First-principles data

SiGe (P3m1), under an applied pressure of 4 GPa by GLLB-SC → me* 0.31 m_0
Zn5S2SeTe2 (R3m) by DFT (PBEsol) (remark: doubtful: the gap is so narrow that the bands may be inverted) → me* 0.10 m_0
GaSc4Al2N7 (I4mm) by LAK → me* 0.32 m_0
CdHgBe₃Se₅ (Imm2) by vdW-DF2 → me* 0.15 m_0
Sn₃S₂Se (C2/m), ε = +2% along [001], all other strain components zero by rev-vdW-DF2 → me* 0.24 m_0
Al3PAs2 (Imm2), +2% uniaxial strain along [010] by DFT (r2SCAN) → me* 0.33 m_0
ZrTiO4 (C2/m), +2.4% uniaxial strain along [010], other dimensions held by DFT (PBEsol) → me* 2.30 m_0
HfZrTi₂S₈ (Pm) by DFT (PBEsol) → me* 0.39 m_0